Relaxed structures from a DFT study of an extra Ar atom in amorphous WSi2

They can include metastable forms, forms that only their symmetry keeps from distorting, and reference structures, such as a clean host or a free molecule. Many lattices were held, and may come from another functional. Learned potentials proposed many of the starting structures, and made any amorphous part.

A cell of the glass after its guest was taken out (72 Si and 36 W atoms), relaxed in r2SCAN:
108
Lattice="11.6505 0.2769 -0.0096 0.2803 11.5556 -0.0369 -0.0101 -0.035 11.7562" pbc="T T T"
Si 10.434 0.77 0.129
Si 7.958 1.058 0.128
Si 6.2 6.741 0.117
Si 2.378 9.57 0.26
Si 5.688 4.241 0.519
W 11.657 3.075 0.747
Si 5.065 10.928 0.658
Si 1.52 5.041 0.819
Si 11.35 9.643 0.83
Si 10.259 5.066 0.911
Si 8.729 7.519 0.914
Si 9.058 3.017 1.017
W 3.329 3.118 1.006
W 3.984 6.054 1.242
W 1.112 11.463 1.249
W 7.838 5.149 1.431
W 6.968 9.29 1.386
W 11.328 7.116 1.525
Si 9.245 10.343 1.56
Si 2.047 7.569 1.835
Si 5.373 1.904 1.924
Si 7.283 11.686 1.947
Si 3.222 0.645 2.042
Si 4.598 8.496 2.269
Si 6.323 6.852 2.582
W 9.54 1.251 2.69
Si 1.508 2.33 2.667
Si 2.315 9.8 2.813
W 5.539 4.165 3.001
Si 10.333 8.65 3.011
Si 10.911 3.602 3.209
Si 3.043 4.612 3.177
Si 7.993 3.309 3.279
Si 9.652 5.688 3.299
Si 11.7 10.862 3.381
Si 0.781 5.624 3.463
Si 6.086 10.172 3.663
W 3.885 2.303 4.006
Si 3.218 6.877 3.999
W 8.628 10.105 3.979
W 6.529 1.207 4.142
W 0.942 8.054 4.085
W 1.944 0.375 4.262
W 7.274 5.528 4.489
Si 11.306 1.601 4.642
W 3.923 9.303 4.722
W 1.314 3.557 4.82
Si 7.86 7.946 4.999
Si 9.046 0.742 5.138
Si 4.381 0.186 5.295
Si 5.339 7.173 5.254
Si 10.261 8.498 5.383
Si 6.049 3.346 5.538
W 4.149 4.952 5.512
Si 0.253 6.02 5.812
Si 7.28 10.993 5.823
Si 8.516 3.836 5.886
W 11.469 10.632 5.904
Si 10.829 3.915 6.112
W 9.333 6.257 6.285
Si 1.834 8.636 6.254
Si 3.135 2.763 6.43
Si 2.296 10.99 6.53
Si 5.589 9.234 6.58
W 0.636 1.71 6.937
W 7.583 1.745 7.019
Si 2.251 5.572 7.013
Si 9.385 11.071 7.24
W 6.922 7.163 7.371
W 3.832 7.694 7.393
Si 5.277 0.559 7.5
Si 4.904 5.492 7.831
Si 9.919 2.17 7.905
Si 8.995 8.27 7.999
Si 11.369 9.104 7.974
Si 10.84 6.494 8.248
W 7.266 10.266 8.166
Si 11.54 11.583 8.23
Si 6.514 3.4 8.525
W 8.955 4.46 8.493
Si 3.957 2.213 8.666
Si 0.096 3.369 8.728
Si 1.68 7.812 8.748
Si 2.294 0.287 8.796
Si 5.387 8.779 9.02
Si 2.119 5.2 9.391
Si 6.765 5.66 9.432
Si 6.759 1.085 9.494
Si 3.079 9.549 9.543
W 9.137 0.51 9.692
Si 3.941 6.731 9.908
W 4.851 11.463 9.924
W 4.61 4.253 10.021
Si 9.473 9.626 9.961
W 0.406 1.201 10.113
W 7.558 7.991 10.206
W 0.444 9.812 10.206
Si 10 3.011 10.386
W 11.389 5.462 10.429
Si 1.879 3.163 10.722
W 7.465 3.213 10.823
Si 8.786 5.713 10.789
Si 6.848 10.266 10.84
Si 10.965 7.86 10.881
Si 5.094 2.004 11.161
W 1.804 7.183 11.155
Si 2.608 0.901 11.39
W 4.62 8.634 11.421

A cell of the glass after its guest was taken out (72 Si and 36 W atoms), relaxed in r2SCAN:
108
Lattice="11.6505 0.2769 -0.0096 0.2803 11.5556 -0.0369 -0.0101 -0.035 11.7562" pbc="T T T"
Si 10.335 0.654 0.146
Si 7.881 1.07 0.06
Si 2.431 9.559 0.282
Si 5.784 4.011 0.609
Si 5.057 10.948 0.568
W 11.509 2.977 0.766
Si 11.363 9.622 0.822
W 3.156 3.207 0.867
Si 10.205 5.069 0.934
Si 8.65 7.558 0.884
Si 8.981 3.026 1.018
Si 1.198 4.883 0.979
W 4.227 6.037 1.183
W 1.096 11.454 1.19
W 6.953 9.395 1.346
W 7.786 5.193 1.421
W 11.328 7.105 1.551
Si 9.241 10.356 1.552
Si 5.299 1.917 1.927
Si 7.014 0.19 1.967
Si 3.198 0.675 1.988
Si 2.204 7.424 1.969
Si 4.606 8.503 2.215
Si 6.419 6.98 2.51
Si 1.446 2.323 2.642
W 9.505 1.263 2.682
Si 2.296 9.8 2.787
W 5.503 4.183 3.003
Si 10.323 8.659 2.998
Si 10.877 3.585 3.216
Si 3.119 4.863 3.218
Si 7.972 3.349 3.286
Si 9.63 5.671 3.303
Si 0.841 5.622 3.432
Si 11.658 10.883 3.357
Si 6.094 10.231 3.617
W 3.788 2.387 3.929
W 8.661 10.119 3.985
W 6.559 1.232 4.123
W 0.951 8.055 4.071
W 1.893 0.392 4.205
W 7.283 5.56 4.47
Si 11.295 1.642 4.685
W 3.918 9.372 4.685
W 1.334 3.584 4.805
Si 2.977 6.998 4.973
Si 5.381 7.253 5.006
Si 7.969 7.921 4.997
Si 9.035 0.775 5.133
Si 4.351 0.282 5.247
Si 10.308 8.464 5.378
Si 6.086 3.313 5.521
W 4.247 4.985 5.584
Si 0.26 5.95 5.725
Si 7.246 11.007 5.785
Si 8.506 3.838 5.877
W 11.48 10.604 5.883
Si 10.831 3.853 6.151
W 9.46 6.171 6.278
Si 1.776 8.744 6.294
Si 3.15 2.742 6.426
Si 2.332 11.045 6.47
Si 5.49 9.217 6.559
W 0.692 1.702 7.005
W 7.613 1.721 7.022
Si 2.178 5.31 7.017
W 6.773 7.18 7.234
Si 9.358 11.042 7.184
Si 5.278 0.631 7.449
W 3.652 7.629 7.397
Si 4.851 5.499 7.906
Si 8.919 8.176 7.92
Si 11.319 9.022 7.955
Si 10.091 2.24 8.129
W 7.218 10.245 8.101
Si 10.972 6.365 8.234
Si 11.503 11.482 8.186
Si 6.606 3.422 8.474
Si 0.964 3.816 8.47
W 8.954 4.487 8.452
Si 4.038 2.339 8.697
Si 2.269 0.302 8.799
Si 1.562 7.647 8.843
Si 5.352 8.779 8.949
Si 6.891 5.715 9.264
Si 6.745 1.124 9.44
Si 3.034 9.519 9.461
W 9.083 0.421 9.673
Si 3.826 6.779 9.813
Si 9.486 9.55 9.84
W 4.826 11.522 9.855
W 0.259 1.049 10.083
W 4.876 4.351 10.092
W 7.537 8.03 10.159
W 0.434 9.731 10.194
Si 10.046 3.125 10.37
W 11.349 5.423 10.457
Si 1.473 3.056 10.714
W 7.507 3.221 10.79
Si 8.803 5.736 10.779
Si 6.953 10.382 10.752
Si 2.702 5.025 10.875
Si 10.944 7.808 10.9
Si 5.036 1.995 11.146
Si 2.555 0.912 11.305
W 1.81 7.197 11.324
W 4.632 8.623 11.326
Si 6.12 6.48 11.483
